Simulation summary

Formula & Symmetry & Case & Functional & Average distance from each atom to its closest neighbor [Å] & Film thickness measured between the outermost atomic centers [Å] & Minimum nearest-neighbour distance [Å] \\
\hline
AgCr$_{2}$S$_{4}$(001) slab & C2/m, no. 12 & t$_{film}$ = 10.5 Å & GGA-PBEsol & 2.219 & 9.615 & 2.058 \\